[hybrid DFT (HSE06)] Ag₅Zn₂Ga₄ (110) surface [C2/m], film 9.0 angstroms in thickness: calculated band gap = 0.00 eV
[MS2] Zr₂HF [P4̄m2]: calculated band gap = 0.00 eV
[rev-vdW-DF2] ordered In₀.₂₅Ga₀.₇₅SbSeTe₂ [Pm]: calculated band gap = 0.00 eV
[DFT-PBEsol] Zr2ZnAl, (100) film, about 11 Å thick ({110} on the underlying tetragonal axes), with In for the outermost Al: calculated band gap = 0.00 eV
[HSEsol] FrLi₂As, (010) film, film thickness ~14 Å, plane indexed on the ordered lattice, In replacing the outermost Li atoms: calculated band gap = 1.01 eV
[WC] CaCu₄Zn₂ [I4/mmm]: calculated band gap = 0.00 eV
[DFT (r2SCAN)] WMo₁₀ (100) surface [C2/m], film 14.3 angstroms in thickness: calculated band gap = 0.00 eV
[HISS] Zr₂PtGe, (010) film, ~8 Å thick, indexed on the ordered crystal's axes: calculated band gap = 0.00 eV
[HSEsol] ordered Sr₀.₅Ca₀.₅ZnCl₄ [I4̄]: calculated band gap = 5.89 eV
[vdW-DF] VInF3 [C2/m]: calculated band gap = 0.00 eV
[hybrid DFT (HSE06)] CaZnTeO₅ [C2/c]: calculated band gap = 3.87 eV
[r²SCAN+D3(BJ)-ATM] Ag₃CuIn (100) surface [Pnma], film 7.0 angstroms in thickness: calculated band gap = 0.00 eV
[hybrid DFT (HSE06)] Cs4KAu5 [P4/mmm], (110) surface, 5.9 Å film: calculated band gap = 1.41 eV
[HSEsol] MnFe [P3̄m1]: calculated band gap = 0.00 eV
[HSEsol] Mg₂AgInS₄ (010) surface [Cm], film 4.1 angstroms in thickness: calculated band gap = 3.13 eV
[hybrid DFT (HSE06)] BiSb₃Se₆ (010) surface [P2₁/m], film 8.0 angstroms in thickness: calculated band gap = 1.63 eV